Formula	Symmetry	Case	Theory	Remark	Substitutional energy [eV]
Zr5SnGe2	No. 69	zinc at the tin position, sublattice concentration 1/4	r2SCAN+SOC	-	1.63
chalcopyrite AgAlS2	-	hafnium at the silver position, sublattice concentration 1/8	DFT-PBEsol	-	1.99
ScPdIn2	No. 12	lead at the indium position (12-fold site), sublattice concentration 1/16	SOGGA	doubtful: it includes the strain energy of another functional's geometry	0.28
TaMo3S7Se	P3m1	P substituting for Se, 1 in 4	r2SCAN+D3(BJ)+SOC	doubtful: it includes the strain energy of another functional's geometry	1.41